Computed values

1. orthorhombic AlBN2 in Pmc2_1, (010) surface, thickness t = 15.0 Å: TPSS theoretical band gap 2.15 eV
2. monoclinic SnPdAg2 in P2_1/m: SevenNet-l3i5 (machine-learned potential) lowest optical phonon at the zone centre (negative if imaginary) 45.52 cm⁻¹
3. InBi2SbS2Te4, neutral Bi on the S site (next to 3 Bi, 2 In and 1 Sb) in a sheet, simulation box of 20 atoms: LAK theoretical gap between filled and empty levels 0.000 eV
4. Ta3TiC4 in Cmmm, neutral Ti-on-Ta antisite (site 2 of 2), 32-atom cell, from the pure elements: r2SCAN meta-GGA formation energy -0.92 eV